Computed values

According to r2SCAN+rVV10, V₂MoS₆ (No. 194) has a crystallographic density Dx of 4.04 g/cm^3, a formation energy with respect to competing phases of 9 meV atom⁻¹, a cohesive energy of the solid of 4.84 eV/atom and a density of states at the Fermi energy of 0.10 per eV per atom.